Calculations on Al3B3N3SbP2 [P31m] with r²SCAN+SOC (remark: doubtful: it includes the strain energy of another functional's geometry) yield an energy of mixing ΔE_mix (reference states: AlBNP and AlBNSb, both in space group P3m1) of -2.177 meV atom⁻¹.